Relaxed structures from a DFT study of Cu on Al's site at the Al core of the 90° Shockley partial in AlAs (F-43m)

They can include metastable forms and reference structures, such as a clean host or a free molecule. Learned potentials proposed many of the starting structures, and made any amorphous part.

The defect in the dipole's cell (Al287As288Cu, charge -2), relaxed in r2SCAN:
576
Lattice="19.6482 -19.728 0.0167 22.0094 19.728 -0.0284 0 0 16.0645" pbc="T T T"
As 20.444 -16.855 0.015
Al 22.745 -16.028 0.013
As 15.682 -13.562 0.019
Al 18.008 -12.738 0.016
As 10.991 -10.272 0.028
As 17.979 -10.273 0.01
Al 20.303 -9.452 0.006
As 20.338 -6.988 0.005
Al 29.517 -6.243 0.014
Al 8.613 -6.128 0.022
As 29.552 -3.794 0.002
As 36.252 -3.756 0.02
As 8.524 -3.674 0.023
Al 3.82 -2.864 0.015
Al 18.205 -2.86 -0.001
Al 1.121 0.416 0.017
Al 7.955 0.414 0.047
Al 35.899 0.364 -0.011
As 35.473 2.827 0.02
Al 16.62 3.749 0.013
Al 37.792 3.699 0
As 30.654 6.11 0.035
As 16.74 6.199 -0.003
As 23.632 6.17 -0.004
Al 19.027 7.001 -0.002
Al 25.962 6.984 0.002
Al 32.994 6.964 0.014
As 12.155 9.432 -0.009
As 25.999 9.449 0.001
As 19.063 9.458 0.005
Al 14.453 10.232 0.021
Al 21.36 10.284 -0.002
Al 28.326 10.275 0.013
As 21.323 12.745 -0.003
As 28.3 12.741 -0.001
Al 16.704 13.522 0.007
Al 23.629 13.568 -0.007
As 23.517 16.028 -0.016
Al 18.866 16.845 -0.009
As 3.462 -0.415 0.066
Al 30.644 3.621 0.085
As 14.423 12.68 0.067
Al 31.844 -3.008 0.174
Al 14.002 0.666 0.263
As 32.234 -0.637 0.536
Al 11.679 0.615 1.365
As 12.264 -3.582 1.866
As 34.753 -0.513 1.939
Al 24.368 0.424 1.927
As 10.986 2.936 1.918
Al 8.739 6.999 1.937
As 16.981 -16.848 2.026
Al 19.293 -16.021 2.024
As 19.18 -13.561 2.019
As 26.08 -13.527 1.984
Al 14.479 -12.767 2.028
Al 21.492 -12.741 2.013
As 14.477 -10.282 2.019
As 21.453 -10.28 2.011
As 28.344 -10.283 1.99
Al 23.761 -9.454 2.007
Al 30.659 -9.515 2.004
Al 9.83 -9.402 2.038
Al 16.814 -9.449 2.019
As 30.644 -7.081 2.01
As 16.855 -6.98 2.022
As 23.783 -6.996 2.006
As 9.844 -6.91 2.027
Al 19.192 -6.157 2.014
Al 26.093 -6.191 2
Al 12.195 -6.061 1.958
As 5.036 -3.671 2.032
As 19.326 -3.695 2.016
As 26.18 -3.729 1.996
Al 21.665 -2.858 2
Al 28.486 -2.936 2.002
Al 35.142 -2.915 2.041
Al 14.708 -2.815 1.99
As 28.795 -0.475 1.953
As 22.015 -0.407 1.982
Al 17.538 0.416 2.033
Al 39.336 0.423 1.987
As 4.245 2.871 1.997
As 17.765 2.874 2.006
As 24.692 2.876 1.985
Al 34.212 3.561 2.036
Al 20.06 3.706 2.007
Al 27.061 3.673 1.993
Al 6.516 3.753 1.95
Al 13.271 3.781 1.957
As 27.142 6.146 2.005
As 34.153 6.07 2.013
As 13.294 6.228 1.995
As 20.173 6.167 2.005
Al 15.596 6.986 2.004
Al 22.479 6.999 2.005
Al 29.489 6.955 2.046
As 15.608 9.436 2.025
As 29.516 9.444 2.022
As 22.52 9.462 2.007
Al 17.899 10.261 2.011
Al 24.836 10.289 2.008
As 17.862 12.717 2.014
As 24.811 12.754 2.005
Al 20.151 13.554 2.005
Al 27.132 13.593 2.008
As 20.037 16.011 1.994
Al 22.325 16.85 1.99
As 22.011 19.306 1.987
Al 32.929 -6.263 2.107
Al 7.364 -2.791 2.062
As 15.273 -0.43 2.068
Al 4.659 0.424 2.056
As 31.773 2.761 2.134
As 32.891 -3.826 2.209
As 7.034 -0.343 2.178
Al 31.067 0.377 2.381
As 11.801 -0.39 3.679
Al 11.209 -2.756 3.933
Al 27.678 0.415 3.904
Al 35.875 0.402 3.907
Al 9.877 3.785 3.933
As 20.451 -16.853 4.03
Al 22.755 -16.027 4.025
As 15.69 -13.562 4.031
As 22.639 -13.569 4.02
Al 18.014 -12.739 4.026
Al 24.94 -12.746 4.008
As 10.992 -10.279 4.039
As 17.985 -10.277 4.022
As 24.889 -10.293 4.011
Al 20.306 -9.454 4.019
Al 27.195 -9.5 3.998
Al 13.318 -9.404 4.019
As 27.185 -7.057 4.007
As 20.341 -6.993 4.017
As 13.339 -6.915 3.998
Al 29.5 -6.333 4.013
Al 22.657 -6.162 4.012
Al 15.699 -6.125 4.03
Al 8.686 -6.007 4.037
As 29.492 -3.914 3.992
As 36.285 -3.756 4.04
As 15.803 -3.662 4.039
As 22.778 -3.702 4.009
As 8.719 -3.492 4.042
Al 3.796 -2.873 4.03
Al 25.096 -2.88 4.001
Al 18.182 -2.848 4.022
As 3.456 -0.421 4.018
As 25.378 -0.423 3.981
As 38.233 -0.417 3.995
Al 1.136 0.42 4.008
Al 14.099 0.395 4.04
Al 20.912 0.425 4.024
As 28.21 2.839 4.027
As 14.327 2.863 3.976
As 21.209 2.878 4.01
As 35.481 2.852 4.03
As 7.571 3.015 3.994
Al 16.621 3.684 4.008
Al 23.536 3.71 3.999
Al 37.805 3.703 4.004
As 16.718 6.148 4.015
As 9.864 6.231 3.954
As 23.647 6.176 4.008
Al 12.166 7.014 3.993
Al 19.017 6.973 4.012
Al 25.976 6.999 4.009
Al 32.994 6.955 4.021
As 19.049 9.433 4.015
As 12.151 9.455 4.011
As 26.023 9.473 4.012
Al 14.462 10.22 4.035
Al 21.349 10.27 4.015
Al 28.354 10.319 4.021
As 21.313 12.73 4.012
As 28.362 12.806 4.011
Al 16.718 13.519 4.029
Al 23.619 13.558 4.01
As 23.501 16.016 4.001
Al 18.891 16.853 4.006
As 18.575 -0.408 4.08
Al 30.632 3.607 4.129
As 30.651 6.098 4.076
As 14.444 12.66 4.072
Al 31.712 -3.037 4.22
Al 8.057 0.617 4.27
As 31.205 -0.618 4.743
Al 10.377 0.606 5.38
As 28.896 -0.613 5.76
As 34.861 -0.466 5.936
As 10.98 2.94 5.927
As 16.976 -16.848 6.045
Al 19.293 -16.023 6.042
As 19.177 -13.562 6.038
As 26.069 -13.524 6.034
Al 14.518 -12.724 6.037
Al 21.491 -12.744 6.032
As 14.494 -10.254 6.024
As 21.449 -10.283 6.029
As 28.342 -10.274 6.012
Al 23.757 -9.459 6.018
Al 30.654 -9.501 6.036
Al 9.83 -9.404 6.045
Al 16.83 -9.442 6.03
As 30.643 -7.06 6.042
As 16.87 -6.982 6.024
As 23.776 -7.003 6.021
As 9.842 -6.912 6.042
Al 19.202 -6.158 6.026
Al 26.088 -6.214 6.017
Al 12.192 -6.061 6.026
As 26.162 -3.76 6.013
As 5.011 -3.702 6.03
As 19.333 -3.7 6.022
As 12.252 -3.576 6.026
Al 28.473 -3.031 5.987
Al 21.669 -2.863 6.02
Al 35.139 -2.932 6.034
Al 7.326 -2.808 6.032
As 22.019 -0.414 6.03
Al 24.333 0.442 6.003
Al 39.371 0.428 5.99
As 4.221 2.874 6.027
As 17.746 2.868 6.024
As 24.674 2.89 6.018
Al 13.271 3.727 5.978
Al 20.057 3.695 6.016
Al 27.03 3.706 6.011
Al 6.495 3.754 6.024
As 13.288 6.182 5.997
As 20.168 6.16 6.021
As 27.13 6.17 6.025
As 34.201 6.16 6.032
Al 8.726 7.006 5.973
Al 15.591 6.971 6.025
Al 22.479 6.989 6.016
As 15.605 9.423 6.043
As 22.515 9.452 6.021
As 29.511 9.461 6.035
Al 17.902 10.242 6.026
Al 24.832 10.276 6.02
As 17.873 12.695 6.026
As 24.8 12.738 6.016
Al 20.158 13.551 6.023
Al 27.12 13.571 6.013
As 20.049 16.012 6.014
Al 22.337 16.854 6.015
As 22.059 19.316 6.009
Al 32.946 -6.287 6.094
Al 14.667 -2.793 6.064
As 6.757 -0.41 6.101
Al 4.486 0.413 6.067
Al 17.373 0.422 6.074
Al 34.295 3.692 6.051
Al 29.477 6.979 6.057
As 32.914 -3.846 6.163
As 14.992 -0.351 6.189
As 31.957 2.828 6.155
Al 32.626 0.444 6.435
As 10.227 -0.407 7.675
Al 10.841 -2.783 7.939
As 25.548 -0.415 7.942
Al 27.932 0.42 7.883
Al 35.971 0.392 7.916
Al 9.886 3.769 7.94
As 22.642 -13.56 8.042
Al 18.014 -12.735 8.048
Al 24.934 -12.701 8.031
As 17.982 -10.271 8.043
As 24.902 -10.25 8.029
Al 20.306 -9.45 8.038
Al 27.216 -9.46 8.023
Al 13.326 -9.428 8.036
As 13.368 -6.957 8.012
As 20.341 -6.987 8.038
As 27.231 -7.002 8.027
Al 22.661 -6.16 8.031
Al 29.541 -6.213 8.042
Al 15.718 -6.149 8.034
As 36.279 -3.792 8.03
As 15.849 -3.696 8.03
As 22.789 -3.696 8.027
As 29.606 -3.745 8.033
Al 18.205 -2.864 8.035
Al 25.113 -2.864 8.013
As 18.564 -0.421 8.038
As 38.282 -0.431 8.003
Al 20.881 0.428 8.019
As 7.629 2.878 8.004
As 21.184 2.88 8.035
As 28.244 2.861 7.994
As 14.403 3.014 8.002
Al 23.515 3.714 8.025
Al 37.809 3.708 8.032
Al 16.683 3.756 8.036
As 9.858 6.213 7.977
As 16.749 6.201 8.038
As 23.63 6.174 8.032
Al 12.17 6.979 8.015
Al 19.041 7.003 8.033
Al 25.96 6.987 8.036
Al 32.992 6.971 8.039
As 12.154 9.423 8.015
As 19.062 9.458 8.039
As 25.998 9.452 8.034
Al 21.362 10.281 8.032
Al 28.326 10.278 8.043
As 21.324 12.741 8.033
As 28.3 12.743 8.029
Al 16.719 13.488 8.031
Al 23.631 13.565 8.028
As 23.52 16.024 8.024
Al 18.888 16.83 8.023
As 20.445 -16.853 8.055
Al 22.744 -16.023 8.05
As 15.686 -13.556 8.051
As 10.99 -10.267 8.058
Al 8.612 -6.125 8.053
As 8.521 -3.669 8.053
Al 3.821 -2.865 8.052
As 3.466 -0.417 8.12
Al 1.135 0.419 8.075
Al 7.94 0.405 8.066
As 35.484 2.833 8.053
Al 30.643 3.63 8.11
As 30.653 6.115 8.064
Al 14.456 10.217 8.055
As 14.429 12.666 8.092
Al 31.927 -3.018 8.231
Al 13.976 0.62 8.285
As 32.486 -0.609 8.734
Al 11.647 0.62 9.385
As 34.767 -0.61 9.807
As 12.257 -3.58 9.895
As 28.828 -0.471 9.941
As 10.97 2.94 9.932
As 26.077 -13.523 10.021
Al 21.494 -12.738 10.049
As 21.455 -10.278 10.044
As 28.341 -10.283 10.025
Al 23.764 -9.451 10.042
Al 30.656 -9.522 10.036
As 30.64 -7.086 10.035
As 23.789 -6.992 10.037
Al 19.193 -6.158 10.046
Al 26.1 -6.187 10.032
Al 12.194 -6.061 9.989
As 26.192 -3.723 10.021
Al 21.665 -2.857 10.031
Al 28.5 -2.933 10.03
Al 14.701 -2.817 10.021
As 22.014 -0.407 10.018
Al 24.366 0.428 9.96
Al 39.327 0.43 10.03
As 4.239 2.87 10.037
As 24.689 2.878 10.021
Al 20.042 3.706 10.048
Al 27.059 3.677 10.027
Al 6.503 3.757 9.994
Al 13.251 3.783 10.002
As 27.14 6.148 10.038
As 34.151 6.082 10.04
As 13.29 6.227 10.04
As 20.167 6.167 10.046
Al 8.736 7 9.999
Al 22.475 6.997 10.042
As 22.518 9.461 10.043
Al 24.835 10.287 10.043
As 24.811 12.752 10.04
Al 20.153 13.548 10.042
Al 27.133 13.591 10.042
As 20.038 16.008 10.035
Al 22.326 16.849 10.029
As 22.001 19.305 10.035
As 16.986 -16.843 10.062
Al 19.3 -16.016 10.062
As 19.18 -13.558 10.054
Al 14.481 -12.763 10.059
As 14.477 -10.28 10.051
Al 9.829 -9.401 10.07
Al 16.815 -9.449 10.052
As 16.856 -6.98 10.056
As 9.843 -6.91 10.058
Al 32.934 -6.311 10.143
As 5.037 -3.672 10.067
As 19.327 -3.695 10.051
Al 35.149 -3.043 10.055
Al 7.364 -2.794 10.098
As 15.245 -0.427 10.108
Al 4.667 0.426 10.1
Al 17.517 0.421 10.075
As 17.736 2.88 10.063
Al 34.202 3.582 10.057
Al 15.594 6.981 10.052
Al 29.486 6.961 10.075
As 15.608 9.431 10.061
As 29.514 9.447 10.052
Al 17.899 10.255 10.051
As 17.863 12.712 10.054
As 7.049 -0.342 10.217
As 31.764 2.784 10.166
As 32.89 -3.876 10.268
Al 31.067 0.407 10.445
As 11.75 -0.395 11.701
Al 27.703 0.407 11.918
Al 24.941 -12.748 12.048
As 24.889 -10.294 12.046
Al 27.197 -9.503 12.039
As 27.184 -7.06 12.04
As 20.341 -6.995 12.049
As 13.338 -6.913 12.029
Al 29.5 -6.343 12.046
Al 22.658 -6.163 12.043
As 29.485 -3.923 12.021
As 22.78 -3.703 12.036
Al 25.098 -2.879 12.026
Al 11.195 -2.765 11.963
As 25.396 -0.423 12
As 38.116 -0.421 11.976
Al 1.133 0.421 12.049
Al 35.731 0.409 11.971
As 14.23 2.872 12.014
As 21.195 2.879 12.047
As 35.454 2.857 12.049
As 7.603 3.036 12.02
Al 23.526 3.708 12.035
Al 37.796 3.697 12.033
Al 9.928 3.77 12
As 9.889 6.222 11.991
As 23.644 6.173 12.043
Al 25.974 6.995 12.045
As 12.148 9.459 12.036
As 26.021 9.469 12.046
As 21.312 12.73 12.05
As 28.36 12.801 12.044
Al 23.618 13.557 12.044
As 23.501 16.017 12.038
Al 18.872 16.851 12.034
As 20.454 -16.852 12.068
Al 22.757 -16.025 12.066
As 15.68 -13.568 12.063
As 22.638 -13.568 12.056
Al 18.008 -12.743 12.06
As 10.992 -10.277 12.071
As 17.981 -10.28 12.056
Al 20.304 -9.457 12.052
Al 13.318 -9.402 12.051
Al 15.698 -6.12 12.062
Al 8.684 -6.017 12.071
As 36.269 -3.758 12.097
As 15.8 -3.657 12.071
As 8.714 -3.506 12.074
Al 3.798 -2.874 12.065
Al 18.18 -2.844 12.055
As 3.457 -0.421 12.057
As 18.564 -0.404 12.115
Al 14.058 0.437 12.074
Al 20.904 0.425 12.057
As 28.212 2.835 12.055
Al 16.526 3.681 12.059
As 16.699 6.146 12.064
As 30.646 6.112 12.105
Al 12.196 7.014 12.08
Al 18.996 6.968 12.052
Al 32.993 6.958 12.056
As 19.045 9.432 12.056
Al 14.461 10.21 12.079
Al 21.345 10.267 12.05
Al 28.352 10.315 12.055
As 14.444 12.647 12.113
Al 16.713 13.512 12.071
Al 30.622 3.629 12.165
Al 31.701 -3.048 12.264
Al 8.064 0.643 12.297
As 31.177 -0.626 12.734
Al 10.421 0.633 13.473
As 28.885 -0.628 13.79
As 11.098 2.907 13.937
As 28.346 -10.287 14.045
Al 26.081 -6.22 14.049
As 26.146 -3.766 14.041
Al 28.459 -3.048 14.021
Al 21.671 -2.864 14.048
As 34.787 -0.456 14.014
Al 24.347 0.436 14.029
Al 39.291 0.418 14.003
As 24.676 2.885 14.047
Al 20.022 3.693 14.047
Al 27.032 3.697 14.045
Cu 13.335 3.759 14.01
As 13.295 6.136 14.031
Al 8.744 6.991 14.007
Al 22.471 6.985 14.05
As 24.802 12.737 14.049
Al 27.122 13.57 14.047
As 20.035 16.025 14.046
Al 22.325 16.86 14.043
As 22.005 19.318 14.02
As 16.961 -16.852 14.071
Al 19.283 -16.029 14.072
As 19.169 -13.567 14.07
As 26.08 -13.529 14.066
Al 14.514 -12.726 14.072
Al 21.485 -12.748 14.065
As 14.493 -10.255 14.056
As 21.444 -10.287 14.061
Al 23.753 -9.464 14.051
Al 30.658 -9.508 14.069
Al 9.831 -9.407 14.08
Al 16.827 -9.441 14.063
As 30.634 -7.069 14.076
As 16.868 -6.98 14.055
As 23.77 -7.008 14.053
As 9.843 -6.916 14.076
Al 32.935 -6.293 14.13
Al 19.202 -6.158 14.056
Al 12.191 -6.059 14.058
As 5.016 -3.701 14.063
As 19.334 -3.7 14.051
As 12.251 -3.575 14.056
Al 35.1 -2.917 14.089
Al 7.334 -2.816 14.066
Al 14.663 -2.776 14.095
As 6.792 -0.408 14.132
As 22.029 -0.417 14.055
Al 4.508 0.417 14.092
Al 17.349 0.433 14.103
As 4.24 2.876 14.06
As 17.705 2.877 14.058
Al 6.519 3.749 14.062
Al 34.275 3.688 14.093
As 20.16 6.157 14.054
As 27.132 6.163 14.058
As 34.198 6.157 14.064
Al 15.539 6.982 14.066
Al 29.476 6.979 14.095
As 15.613 9.436 14.084
As 22.514 9.45 14.054
As 29.511 9.459 14.069
Al 17.9 10.258 14.064
Al 24.831 10.274 14.053
As 17.87 12.712 14.072
Al 20.152 13.563 14.055
As 32.888 -3.859 14.203
As 14.969 -0.336 14.215
As 31.936 2.843 14.175
Al 32.515 0.442 14.456
As 10.235 -0.419 15.738
Al 27.948 0.406 15.933
Al 9.966 3.751 15.937
As 13.368 -6.956 16.044
Al 25.11 -2.866 16.047
Al 10.847 -2.791 15.977
As 25.553 -0.42 15.975
As 38.241 -0.424 16.035
Al 20.886 0.427 16.042
As 7.678 2.887 16.036
As 28.246 2.851 16.028
As 14.351 3.034 16.019
As 9.888 6.201 16.004
Al 12.204 6.985 15.998
As 22.64 -13.566 16.071
Al 24.933 -12.711 16.058
As 24.895 -10.262 16.06
Al 27.21 -9.475 16.05
Al 13.326 -9.429 16.07
As 27.21 -7.024 16.06
Al 22.658 -6.161 16.063
Al 15.717 -6.144 16.065
As 15.848 -3.69 16.058
As 22.786 -3.697 16.059
As 18.569 -0.42 16.053
As 21.184 2.879 16.053
Al 23.514 3.71 16.052
